Calculated properties

compound & symmetry & case & functional & min. optical phonon freq. at Γ (imag. as negative) [cm⁻¹] \\
\hline
Ag3Pd & I4/mmm & +3% uniaxial strain along [001], other dimensions held & PBE & 101.8 \\
rutile VO2 & P42/mnm & - & PBEsol & -236.3 \\
WSSe & P-3m1 & +1.5% biaxial strain in the (0001) plane & PBE+D3(BJ) & 26.76 \\
Zn3Cd2Se2Te3 & R3m & - & PET-OMAD-S (machine-learned potential) & 25.84 \\